Computed values

At the PBEsol level, tetragonal TiGaN2 (P4/mmm, No. 123) (remark: doubtful: the cell and its end members may not have kept one structure) shows a ΔH_mix relative to GaN (Fm-3m) and TiN (Fm-3m) of 156.8 meV atom⁻¹.